TbSnGe(0 2 1) surface (space group Cmcm) by r²SCAN -> electron work function 4.43 eV
CuCrO4(1 1 2) surface (space group Cmcm) by GGA-PBEsol -> electron work function 6.99 eV
Pd5InAs (space group P4/mmm), (001) surface by GGA-PBEsol -> electron work function 5.15 eV
ZrV2C(0 4 1) surface (space group Cmmm) by r2SCAN+rVV10 -> electron work function 3.48 eV
ZrTi4N6(0 0 1) surface (space group Cmcm) by GGA-PBEsol -> electron work function 4.18 eV
La3Ni(0 3 1) surface (space group Pnma), spin-unpolarized by r2SCAN+rVV10 -> electron work function 3.08 eV
kagome FeGe(20-21) surface by r²SCAN -> electron work function 4.52 eV
Lu2In(10-12) surface (space group P6_3/mmc) by r2SCAN+rVV10 -> electron work function 3.70 eV
Ni4Ge3Si(0 1 2) surface (space group P2_1/m), spin-unpolarized by r²SCAN -> electron work function 4.74 eV
Hf2AlSi2(0 1 1) surface (space group Immm) by r²SCAN -> electron work function 4.17 eV
Sn2BiTe(10-14) surface (space group R-3m) by r2SCAN+rVV10 -> electron work function 4.40 eV
Nb4GaC2(1 3 0) surface (space group Cmcm) by r²SCAN -> electron work function 4.27 eV